DFT results

Compound & Symmetry & System & Theory & Remark & Result \\
\hline
Mn3Si2 & R-3m & - & DFT (LDA) & - & density of states within about 0.4 eV of the Fermi energy 1.175 states/eV per atom; spin polarisation near the Fermi level 34.17 %; largest atomic spin magnetic moment 1.368 Bohr magnetons \\
ordered Ge$_{0.5}$Si$_{6.5}$C & Cm & Ga$_\text{Si}$ center (site 1 of 10), sublattice concentration 1/26 & hybrid DFT (HSE06) & - & density of states within about 0.4 eV of the Fermi energy 0.089 states/eV per atom \\
Zr5Si2As & Fmmm & - & r2SCAN+SOC & - & density of states within about 0.4 eV of the Fermi energy 0.776 states/eV per atom \\
As1 Ge1 Ru2 Sr1 & I4mm & Au$_\text{Ru}$ center, sublattice concentration 1/10 & BLYP & - & density of states within about 0.4 eV of the Fermi energy 0.389 states/eV per atom \\
ordered Hf$_{0.25}$Zr$_{0.75}$N & P$\bar{6}$m2 & neutral V$_\text{Zr}$ center (site 1 of 2), 32-site supercell & hybrid DFT (HSE06) & - & density of states within about 0.4 eV of the Fermi energy 0.213 states/eV per atom \\
S1 Ti1 & P6$_3$/mmc & Bi$_\text{Ti}$ center, sublattice concentration 1/18 & DFT-PBEsol & - & density of states within about 0.4 eV of the Fermi energy 0.612 states/eV per atom \\
Au4 Ba2 In3 Sb1 & P$\bar{4}$m2 & - & DFT-PBEsol & doubtful: it relaxed to a cell whose proportions differ from the given one's by over 8% & density of states within about 0.4 eV of the Fermi energy 0.530 states/eV per atom \\
SrInB2O6 & R-3 & - & v2-sregTM & - & density of states within about 0.4 eV of the Fermi energy 0.458 states/eV per atom \\
S1 Se3 Ta1 W1 & P$\bar{6}$m2 & neutral V$_\text{Se}$ center (site 3 of 3), 36-site supercell & optB88-vdW & - & density of states within about 0.4 eV of the Fermi energy 0.438 states/eV per atom \\
Al1 Ni4 Si3 Y2 & P$\bar{4}$m2 & - & r2SCAN+SOC & - & density of states within about 0.4 eV of the Fermi energy 0.563 states/eV per atom \\
Ga1 S3 Se4 Y8 & R$\bar{3}$m & I$_\text{Se}$ center (site 2 of 2), sublattice concentration 1/8 & MS0 & - & density of states within about 0.4 eV of the Fermi energy 0.348 states/eV per atom \\
S6 Sn3 Te2 Ti1 & P3m1 & P$_\text{S}$ center (site 3 of 6), sublattice concentration 1/24 & HSE06+D3(BJ) & - & density of states within about 0.4 eV of the Fermi energy 0.117 states/eV per atom \\
CaLaSe2 & I41/amd & P substituting for Se, 1 in 16 & hybrid DFT (HSE06) & - & density of states within about 0.4 eV of the Fermi energy 0.306 states/eV per atom \\
NiAu2 & I4/mmm & - & r2SCAN+rVV10 & - & density of states within about 0.4 eV of the Fermi energy 1.150 states/eV per atom \\
N1 Ti3 Zn3 & Fd$\bar{3}$m & - & r2SCAN+rVV10 & - & density of states within about 0.4 eV of the Fermi energy 0.678 states/eV per atom \\
Al1 Te4 Zn2 & P$\bar{4}$2m & Pb$_\text{Al}$ center, sublattice concentration 1/4 & DFT (LDA) & - & density of states within about 0.4 eV of the Fermi energy 0.545 states/eV per atom \\
VIr6Rh & P4/mmm & Ta substituting for V, 1 in 4 & r2SCAN+SOC & - & density of states within about 0.4 eV of the Fermi energy 0.878 states/eV per atom \\
C11b Cr2Al & I4/mmm & - & DFT (LDA) & - & density of states within about 0.4 eV of the Fermi energy 0.753 states/eV per atom \\
Ca1 Ga2 Pt2 & P4/nmm & neutral Ga$_\text{Ca}$ center, 30-site supercell & hybrid DFT (HSE06) & - & density of states within about 0.4 eV of the Fermi energy 0.307 states/eV per atom \\
low-temperature orthorhombic La$_2$CuO$_4$ & - & Ir$_\text{Cu}$ center, sublattice concentration 1/4 & vdW-DF2 & - & density of states within about 0.4 eV of the Fermi energy 0.127 states/eV per atom \\
ordered Ba$_{0.5}$Sr$_{0.5}$Zn & P4/mmm & neutral H$_\text{i}$ center, 32-site supercell & DFT (r2SCAN) & - & density of states within about 0.4 eV of the Fermi energy 0.713 states/eV per atom \\
Ni1 Sb3 Ti5 & P6$_3$/mcm & - & hybrid DFT (HSE06) & - & density of states within about 0.4 eV of the Fermi energy 0.452 states/eV per atom \\
Al7 La2 Mg1 & P$\bar{4}$m2 & Pb$_\text{Al}$ center (site 2 of 5), sublattice concentration 1/28 & DFT (r2SCAN) & - & density of states within about 0.4 eV of the Fermi energy 0.449 states/eV per atom \\
Au9Ga2Bi & P6/mmm & - & DFT-PBEsol & - & density of states within about 0.4 eV of the Fermi energy 0.296 states/eV per atom \\